Calculated properties

crystal & functional & remark & result \\
\hline
Cu(111) with adsorbed CH$_3$NC(CH$_3$)NCO & rev-vdW-DF2 & - & change in zero-point vibrational energy (ZPVE) upon adsorption 0.01 eV; q$_{Bader}$(ads) -0.66 e; work function shift on adsorption at 1 adsorbate per 0.9 nm² -0.76 eV; wavenumber of the stiffest harmonic adsorbate mode 3065 cm^-1 \\
cyclic adsorbate cyclo[C(CH$_3$)CH$_2$CH$_2$CH$_2$CH] on an Ir(211) slab & rev-vdW-DF2 & - & change in zero-point vibrational energy (ZPVE) upon adsorption -0.03 eV; q$_{Bader}$(ads) -0.06 e; work function shift on adsorption at 1 adsorbate per 1.09 nm² -0.83 eV; wavenumber of the stiffest harmonic adsorbate mode 3003 cm^-1 \\
SiHI3 adsorbed on Si-terminated C49-TiSi2(021) (axes a < c < b) & rev-vdW-DF2 & - & change in zero-point vibrational energy (ZPVE) upon adsorption 0 eV; q$_{Bader}$(ads) -0.13 e; work function shift on adsorption at 1 adsorbate per 1.36 nm² -0.35 eV; wavenumber of the stiffest harmonic adsorbate mode 2116 cm^-1 \\
Co(0001) with adsorbed CH$_3$C(CH$_2$)NH$_2$ & rev-vdW-DF2 & - & change in zero-point vibrational energy (ZPVE) upon adsorption 0.01 eV; q$_{Bader}$(ads) -0.30 e; work function shift on adsorption at 1 adsorbate per 0.85 nm² -1.36 eV; wavenumber of the stiffest harmonic adsorbate mode 3397 cm^-1 \\
Ni(111) with adsorbed HCOOH & rev-vdW-DF2 & - & change in zero-point vibrational energy (ZPVE) upon adsorption 0.01 eV; q$_{Bader}$(ads) -0.05 e; work function shift on adsorption at 1 adsorbate per 0.85 nm² -0.76 eV; wavenumber of the stiffest harmonic adsorbate mode 3001 cm^-1 \\
atomic Cl surface species on the Si-terminated (10-12) face of NbSi$_2$ & rev-vdW-DF2 & - & change in zero-point vibrational energy (ZPVE) upon adsorption 0.03 eV; q$_{Bader}$(ads) -0.70 e; work function shift on adsorption at 1 adsorbate per 1.53 nm² -0.07 eV; wavenumber of the stiffest harmonic adsorbate mode 266 cm^-1 \\
Pt(111) with adsorbed CH$_3$ & rev-vdW-DF2 & - & change in zero-point vibrational energy (ZPVE) upon adsorption 0.16 eV; q$_{Bader}$(ads) 0.01 e; work function shift on adsorption at 1 adsorbate per 1.29 nm² -0.24 eV; wavenumber of the stiffest harmonic adsorbate mode 3045 cm^-1 \\
SiClI3 adsorbed on Si-terminated Mo3Si(110) & rev-vdW-DF2 & some starts fell apart, so it may be short-lived & change in zero-point vibrational energy (ZPVE) upon adsorption 0 eV; q$_{Bader}$(ads) -0.58 e; work function shift on adsorption at 1 adsorbate per 1.35 nm² 0.27 eV; wavenumber of the stiffest harmonic adsorbate mode 471 cm^-1 \\
Si$_2$H$_6$ on the Si-terminated PtSi(011) surface (axes b < a < c) & rev-vdW-DF2 & - & change in zero-point vibrational energy (ZPVE) upon adsorption 0.01 eV; q$_{Bader}$(ads) -0.03 e; work function shift on adsorption at 1 adsorbate per 1.58 nm² -0.04 eV; wavenumber of the stiffest harmonic adsorbate mode 2153 cm^-1 \\
Al(CH$_3$)Cl$_2$ on Al-terminated RuAl(100) & rev-vdW-DF2 & - & change in zero-point vibrational energy (ZPVE) upon adsorption 0.01 eV; q$_{Bader}$(ads) -0.42 e; work function shift on adsorption at 1 adsorbate per 1.07 nm² 0.62 eV; wavenumber of the stiffest harmonic adsorbate mode 2997 cm^-1 \\
adsorbed CO$_2$ on Al/Co-terminated CoAl(110) & rev-vdW-DF2 & - & change in zero-point vibrational energy (ZPVE) upon adsorption -0.02 eV; q$_{Bader}$(ads) -1.56 e; work function shift on adsorption at 1 adsorbate per 0.91 nm² 0.41 eV; wavenumber of the stiffest harmonic adsorbate mode 1243 cm^-1 \\
CH$_3$F adsorbed on Si-terminated t-WSi$_2$(112) & rev-vdW-DF2 & - & change in zero-point vibrational energy (ZPVE) upon adsorption 0.02 eV; q$_{Bader}$(ads) -0.04 e; work function shift on adsorption at 1 adsorbate per 1.24 nm² -0.20 eV; wavenumber of the stiffest harmonic adsorbate mode 3029 cm^-1 \\
SiCl$_2$F$_2$ adsorbate on Si-terminated RhSi(011) with the MnP structure (lattice axes b < a < c) & rev-vdW-DF2 & - & change in zero-point vibrational energy (ZPVE) upon adsorption 0.02 eV; q$_{Bader}$(ads) -0.05 e; work function shift on adsorption at 1 adsorbate per 1.58 nm² 0.03 eV; wavenumber of the stiffest harmonic adsorbate mode 940 cm^-1 \\
Mo(111) with adsorbed MoO$_2$F & rev-vdW-DF2 & - & change in zero-point vibrational energy (ZPVE) upon adsorption 0.03 eV; q$_{Bader}$(ads) -1.90 e; work function shift on adsorption at 1 adsorbate per 1.2 nm² 0.35 eV; wavenumber of the stiffest harmonic adsorbate mode 549 cm^-1 \\
W(110) with adsorbed WCl$_4$ & rev-vdW-DF2 & - & change in zero-point vibrational energy (ZPVE) upon adsorption 0.03 eV; q$_{Bader}$(ads) -1.36 e; work function shift on adsorption at 1 adsorbate per 1.14 nm² -0.30 eV; wavenumber of the stiffest harmonic adsorbate mode 300 cm^-1 \\
SiH2Cl2 adsorbed on Ni/Si-terminated NiSi(010) (axes b < a < c) & rev-vdW-DF2 & - & change in zero-point vibrational energy (ZPVE) upon adsorption -0.02 eV; q$_{Bader}$(ads) -0.16 e; work function shift on adsorption at 1 adsorbate per 1.16 nm² 0.22 eV; wavenumber of the stiffest harmonic adsorbate mode 1532 cm^-1 \\
Al(CH$_3$)$_2$F on Al-terminated Al$_3$Ti(110) & rev-vdW-DF2 & some starts fell apart, so it may be short-lived & change in zero-point vibrational energy (ZPVE) upon adsorption 0 eV; q$_{Bader}$(ads) -1.10 e; work function shift on adsorption at 1 adsorbate per 1.4 nm² 0.01 eV; wavenumber of the stiffest harmonic adsorbate mode 2995 cm^-1 \\
Al(N(CH3)2)Cl2 adsorbed on Al-terminated θ-CuAl2(001) & rev-vdW-DF2 & - & change in zero-point vibrational energy (ZPVE) upon adsorption 0.03 eV; work function shift on adsorption at 1 adsorbate per 1.46 nm² 0.14 eV; wavenumber of the stiffest harmonic adsorbate mode 3023 cm^-1 \\
Rh(111) with adsorbed RhF$_6$ & rev-vdW-DF2 & - & change in zero-point vibrational energy (ZPVE) upon adsorption -0.02 eV; q$_{Bader}$(ads) -1.28 e; work function shift on adsorption at 1 adsorbate per 1.01 nm² 2.18 eV; wavenumber of the stiffest harmonic adsorbate mode 633 cm^-1 \\
SiBr2Cl2 adsorbed on Si-terminated tetragonal MoSi2(112) & rev-vdW-DF2 & - & change in zero-point vibrational energy (ZPVE) upon adsorption 0.02 eV; q$_{Bader}$(ads) -0.03 e; work function shift on adsorption at 1 adsorbate per 1.24 nm² -0.13 eV; wavenumber of the stiffest harmonic adsorbate mode 579 cm^-1 \\
Al(CH3)Cl2 adsorbed on Ru(0001) & rev-vdW-DF2 & a bond is so stretched that an adsorbate may be little more than its pieces; some starts fell apart, so it may be short-lived & change in zero-point vibrational energy (ZPVE) upon adsorption 0 eV; q$_{Bader}$(ads) 0.11 e; work function shift on adsorption at 1 adsorbate per 1.02 nm² -0.45 eV; wavenumber of the stiffest harmonic adsorbate mode 3028 cm^-1 \\
adsorbed CH$_3$CH(CH$_3$)CH$_3$ on N/Ti-terminated TiN(100) & rev-vdW-DF2 & - & change in zero-point vibrational energy (ZPVE) upon adsorption 0 eV; q$_{Bader}$(ads) -0.04 e; work function shift on adsorption at 1 adsorbate per 1.07 nm² -0.19 eV; wavenumber of the stiffest harmonic adsorbate mode 3001 cm^-1 \\
Ni-terminated δ-Ni$_2$Si(100) (axes b < a < c) with adsorbed cyclo[C(CH$_2$CH$_3$)CH$_2$CH$_2$CH$_2$CH] & rev-vdW-DF2 & - & change in zero-point vibrational energy (ZPVE) upon adsorption -0.02 eV; q$_{Bader}$(ads) -0.07 e; work function shift on adsorption at 1 adsorbate per 1.05 nm² -0.91 eV; wavenumber of the stiffest harmonic adsorbate mode 3067 cm^-1 \\
NiCp(NO) adsorbed on Al/Ni-terminated NiAl(110) & rev-vdW-DF2 & - & change in zero-point vibrational energy (ZPVE) upon adsorption -0.01 eV; q$_{Bader}$(ads) -1.62 e; work function shift on adsorption at 1 adsorbate per 0.94 nm² -0.54 eV; wavenumber of the stiffest harmonic adsorbate mode 3157 cm^-1 \\
NiI2 adsorbed on Si-terminated NiSi2(111) & rev-vdW-DF2 & - & change in zero-point vibrational energy (ZPVE) upon adsorption 0.02 eV; q$_{Bader}$(ads) -0.59 e; work function shift on adsorption at 1 adsorbate per 1.15 nm² 0.15 eV; wavenumber of the stiffest harmonic adsorbate mode 206 cm^-1 \\
MoCl$_4$ on Si-terminated Mo$_5$Si$_3$(110) & rev-vdW-DF2 & a bond is so stretched that an adsorbate may be little more than its pieces; some starts fell apart, so it may be short-lived & change in zero-point vibrational energy (ZPVE) upon adsorption 0.04 eV; q$_{Bader}$(ads) -1.34 e; work function shift on adsorption at 1 adsorbate per 1.01 nm² 0.52 eV; wavenumber of the stiffest harmonic adsorbate mode 344 cm^-1 \\
SiBr$_2$Cl$_2$(ads) on TiSi(210) (Si-term., b < c < a) & rev-vdW-DF2 & - & change in zero-point vibrational energy (ZPVE) upon adsorption 0.01 eV; q$_{Bader}$(ads) -0.13 e; work function shift on adsorption at 1 adsorbate per 0.97 nm² -0.33 eV; wavenumber of the stiffest harmonic adsorbate mode 576 cm^-1 \\
CH2NH adsorbed on Mo/N-terminated β-Mo2N(001) & rev-vdW-DF2 & - & change in zero-point vibrational energy (ZPVE) upon adsorption 0.02 eV; q$_{Bader}$(ads) -0.84 e; work function shift on adsorption at 1 adsorbate per 1.08 nm² -0.29 eV; wavenumber of the stiffest harmonic adsorbate mode 3325 cm^-1 \\
H$_2$O on Al-terminated Al$_3$Ta(110) & rev-vdW-DF2 & - & change in zero-point vibrational energy (ZPVE) upon adsorption 0.07 eV; q$_{Bader}$(ads) -0.11 e; work function shift on adsorption at 1 adsorbate per 1.4 nm² -0.40 eV; wavenumber of the stiffest harmonic adsorbate mode 3581 cm^-1 \\
AlCpI2 adsorbed on Al/Ir-terminated IrAl(110) & rev-vdW-DF2 & some starts fell apart, so it may be short-lived & change in zero-point vibrational energy (ZPVE) upon adsorption -0.01 eV; q$_{Bader}$(ads) -0.12 e; work function shift on adsorption at 1 adsorbate per 1.02 nm² -0.23 eV; wavenumber of the stiffest harmonic adsorbate mode 3071 cm^-1 \\